SevenNet-l3i5 (machine-learned potential) gives the lead cadmium tin telluride Pb₂CdSnTe₄ (space group P2/m, No. 10) a formation enthalpy of -0.35 eV per atom.
r2SCAN+rVV10 gives the calcium silver sulfide CaAg₂S₂ (space group P3̄m1, No. 164) (pressure: 20 GPa) a computed band gap E_g of 1.52 eV.
MACE-MPA-0 (machine-learned potential) predicts that GeSi₁₂C (space group R3m, No. 160) (+0.5% (0001) biaxial strain) has a V/N of 19.4 Å³/atom.
HSE06 hybrid DFT predicts that intermetallic MnFe₈Pt₂Ni (space group Pmm2, No. 25) has a density of states within about 0.4 eV of the Fermi energy of 0.293 states/eV per atom, a spin polarisation near the Fermi level of -41.30 % and a maximum spin magnetic moment on a single atom of 3.915 μ_B.
DFT (PBEsol) gives Y₂Al₃BN₆ (space group R3, No. 146) a V/N of 12.6 Å³/atom.
HSE06 hybrid DFT predicts that Sr2Pb2Mg2P2BiSb (space group Cm) (on the lattice of Sr2Ca2Mg2P2BiSb) has a computed lowest direct bandgap of 1.074 eV.
DFT (PBEsol) predicts that intermetallic ZrV₅Cr₂ (space group I4/mmm, No. 139) has a second-order elastic constant C44 of 3.02 GPa.
optB86b-vdW predicts that intermetallic Cu₃Mg (space group Pm3̄m, No. 221) has a formation enthalpy of -0.06 eV per atom.
HSE06 hybrid DFT gives intermetallic TiV₂W (space group Immm, No. 71) (-3% (100) biaxial strain) a density of states within about 0.2 eV of the Fermi energy of 0.998 states/eV per atom, a mean Fermi velocity ⟨v_F⟩ of 3.743 10⁵ m/s, an energy difference ΔE with respect to the unstrained lattice of 26.05 meV atom⁻¹ and an average in-plane stress (tensile positive) of -9.566 GPa.
DFT (PBEsol) gives the sodium thallium bromide Na₂TlBr₃ (space group Immm, No. 71) a hole effective mass m_h* harmonically averaged over directions of 0.640 m0, an arithmetic mean of the Voigt and Reuss shear moduli of 9.33 GPa, a VRH-averaged elastic modulus E of 24.34 GPa, a Poisson's ratio (Voigt–Reuss–Hill average) of 0.305 and a polycrystalline P-wave velocity of 2.689 km s⁻¹.
optPBE-vdW gives cinnabar (mercury sulfide) (space group P3₂21, No. 154) (pressure: 2 GPa) a m_e* of 0.72 m0. In experiments on HgS (β, F-43m) at ambient pressure, the electron mass is 0.028 m_e.
rev-vdW-DF2 gives Sn₂Ge₂SeTe₃ (space group Pm, No. 6) (-0.8% uniaxial deformation along [010]) an energy difference ΔE with respect to the unstrained lattice of 0.241 meV atom⁻¹ and a uniaxial stress (tension positive) of -0.329 GPa.